{"formula": "amorphous InZnO_x (In/Zn = 2/1)", "case": "O atom (bonded to 3 In and 1 Zn; 3.33 Å from the defect) at an O vacancy holding one H (charge -1; as H on metal; the missing O was bonded to 4 In; nearest metals In at 2.0 Å, In at 2.2 Å, In at 2.3 Å, In at 2.6 Å and Zn at 3.5 Å)", "xc": "HSE06 on r²SCAN geometries", "remark": "such values missed their lab check; a learned potential made the glass; it may ionize in a larger cell; metals trap two of the electrons, and in HSE06 such forms are almost never as stable as charge +1", "¹⁷O NMR quadrupolar coupling parameter C_Q [MHz]": 1.14}
{"formula": "In-Ga-Zn oxide (amorphous, 1:3:6 metal atomic ratio)", "case": "O atom (bonded to 2 Ga and 2 Zn; 3.25 Å from the defect) at an O vacancy (charge +2; the missing O was bonded to 1 Ga and 3 Zn; nearest metals Zn at 1.7 Å, Ga at 2.3 Å, Ga at 2.6 Å, Zn at 2.8 Å and Zn at 2.8 Å)", "xc": "HSE06 on r²SCAN geometries", "remark": "such values missed their lab check; a learned potential made the glass; includes a lasting rearrangement of the glass", "¹⁷O NMR quadrupolar coupling parameter C_Q [MHz]": -2.55}